DFT results

r2SCAN+U run on LiTl2Er2W4O16 (P1) finished: B0 = 111 GPa